First-principles data

crystal; space group; case; theory; remark; result
In₆N₂P₃Sb; Pm; neutral indium antisite on the phosphorus site (In_P) (site 1 of 3), 24-atom host supercell; TM; -; density of states within about 0.4 eV of the Fermi level 0.254 states/eV per atom
CaCu2Al; P63/mmc; -; PET-OMAD-S (machine-learned potential); -; volume 18.7 Å³/atom
Sr2Au3Ga6; P-62m; (10-10) surface, 20.3 Å film; r²SCAN; -; surface energy 0.85 J/m2
AlPd₃Sc₂; P3̄m1; (101̄0) surface, 7.8 Å thick layer; HSEsol; -; density of states within about 0.2 eV of the Fermi level 0.485 states/eV per atom
MoPtPdNi; P4mm; (110) surface, 5.7 Å film; HSE; -; density of states within about 0.2 eV of the Fermi level 0.550 states/eV per atom
AlGa₂ScO₆; C2/c; fluorine dopant on an oxygen site (F_O) (next to 1 Al, 1 Ga and 2 Sc), with 4.17% fluorine; r²SCAN; -; "lattice constant a 9.448 Å; lattice constant b 8.963 Å; lattice constant c 5.222 Å; mean distance from the doped site to its 4 nearest neighbours 2.236 Å; change in volume per atom 1.782 %"
ScZn3AlO6; R3m; neutral O vacancy (site 6 of 6), 33-atom cell; evGW@r²SCAN; -; "calculated widest gap near the Fermi level 3.126 eV; calculated gap between filled and empty levels 3.126 eV"
RhTeBr; C2/m; sheet, 3 layers; rVV10; -; calculated smallest direct gap 0.626 eV
Cu₃AgTi₂; P3m1; (112̄0) surface, 5.4 Å thick layer; vdW-DF2; -; work function 4.05 eV
Nb₂Si; I4/mcm; (100) surface, 6.1 Å thick layer; HSE; -; calculated band gap 0.00 eV
BaAg3In; I4mm; (100) surface, 5.0 Å film; HSE; -; calculated band gap 0.00 eV
BaSn2F5I; Pmma; S substituting for F (site 3 of 3), 1 in 20; WC; doubtful: it includes the strain energy of another functional's geometry; substitution energy 5.43 eV
Rb₂AsP₂; Fmmm; neutral arsenic antisite on the phosphorus site (As_P), 50-atom supercell, referenced to the pure elements; r²SCAN+D3(BJ); -; defect formation energy 0.06 eV
Ta2O5; Cmmm; Na substituting for Ta, 1 in 8; SCAN+rVV10; doubtful; net spin moment of the cell 4 μB
FeIrPt6; C2/m; Mn substituting for Fe, 1 in 4; HISS; -; "density of states within about 0.4 eV of the Fermi level 0.425 states/eV per atom; spin polarisation near the Fermi level -2.60 %; net spin moment of the cell 22.76 μB; largest spin moment on one atom 4.357 μB"
TaHf₂Se₆; -; neutral vacancy on the selenium sublattice (V_Se) in a sheet, 36-atom supercell, referenced to the pure elements; MACE-MPA-0 (machine-learned potential); -; defect formation energy 2.74 eV
NiCo₃; Pm3̄m; (111) surface, 8.0 Å thick layer; DFT-LDA; -; net moment 1.38 μB/atom
Ge₅Si₃C₂; Imm2; (010) surface, 3.6 Å thick layer; r²SCAN; -; work function 4.42 eV
Ga₂BP₃; P3m1; (112̄0) surface, 3.6 Å thick layer; r²SCAN+D3(BJ)-ATM; -; electron affinity 3.84 eV
Ag₄SiCO₆; Pm; -; r²SCAN; -; energy of formation -1.17 eV/atom
SrRbSb; P4/nmm; -; r²SCAN+D4; -; mean electron mass 0.25 m_e
RhInF₆; C2/m; nanosheet, 1 ML; HSE06+D3; -; electron affinity 4.96 eV
CoNb₃Hf₃Sb₂; P6̄2m; -; DFT-LDA; -; volume 18.3 Å³/atom
ZnMoZrHf; F4̄3m; (110) surface, 4.7 Å thick layer; HSE; -; work function 4.08 eV
In₃NiCa₃Ge₂; P6̄2m; -; PBEsol+DMFT; -; "largest lasting moment of a d shell in the paramagnet 0.036 μB; largest instantaneous moment of a d shell 0.967 μB; mass enhancement of the quasiparticles 1.052"
ZrHf₃Se₄Te₄; P3m1; antimony dopant on a tellurium site (Sb_Te) (site 2 of 4), 1/12 substitution; r²SCAN+D3(BJ); -; "lattice constant a 3.839 Å; lattice constant c 26.11 Å; mean distance from the doped site to its 3 nearest neighbours 2.885 Å; change in volume per atom -0.455 %"
Hf6MnZn5; Immm; (001) surface, 20.5 Å film; r²SCAN+rVV10; -; density of states within about 0.2 eV of the Fermi level 0.575 states/eV per atom
Ga₂Zr₂La; I4/mmm; (100) surface, 4.3 Å thick layer; AM05; -; density of states within about 0.2 eV of the Fermi level 1.571 states/eV per atom
AlCo₂Mo; P4/mmm; (110) surface, 7.6 Å thick layer; HISS; -; density of states within about 0.2 eV of the Fermi level 0.416 states/eV per atom
MnCu₂SiS₄; I4̄2m; (100) surface, 7.9 Å thick layer; HSE; -; largest spin moment on one atom 4.332 μB
Ir₆LaSr₂Si₆; Fmmm; -; r²SCAN; -; volume 17.7 Å³/atom
CdCaBaPAs; Cmc2₁; (100) surface, 6.5 Å thick layer; GGA-PBEsol; -; electron affinity 3.25 eV